Calculated properties

RbNa$_{2}$TaSe$_{4}$ in No. 121, bromine atom occupying a selenium lattice site, 1/16 substitution; DFT (r2SCAN) (remark: doubtful); cell spin magnetic moment: 1 μB
BaLaZnNbO$_{6}$ in No. 1, neutral vacancy on the oxygen sublattice (site 1 of 6), calculated in a cell of 40 atoms; r2SCAN+rVV10 (remark: doubtful); calculated widest DOS gap near the Fermi level E$_{F}$: 1.789 eV